DFT results

We ran r2SCAN+U on LiMg2O2F (space group P-3m1) and found that its atomic volume is 9.9 A^3/atom.
We ran r²SCAN on Ti2CuC (space group P6_3/mmc) and found that its atomic volume is 12.9 A^3/atom.
When ZnGa4Se5 (space group P3m1) is calculated with HSE06+D3, the atomic volume is 23.3 A^3/atom.
When Cu2MgTiS4 (space group I-4) is calculated with r²SCAN, the atomic volume is 19.6 A^3/atom.